compound	symmetry	system	method	remark	energy relative to the R-3m (form 1) structure [meV/atom]
PbBr2	R-3m	started as R-3m (form 2)	LDA (VWN)	doubtful: it includes the strain energy of another functional's geometry	-0.560
rhombohedral C	R-3m	started as R-3m (form 2)	LCBOP (force field)	doubtful: it includes the strain energy of another functional's geometry	0.980